Task: estimate the hybrid DFT (HSE06) result for a regular Ge-Ge bond with an additional H atom near the interface of GeO₂ on Ge(001) after nitridation of the GeO₂ (1.1 Å into the Ge from interface 2) (remark: one site in one model; a metastable level; the passivant doesn't stay bonded at the defect; the defect moves or rebonds away from this site; this method missed its lab check).
Answer: thermodynamic charge-state transition energy (+1/0) from the top of the germanium valence band 0.60 eV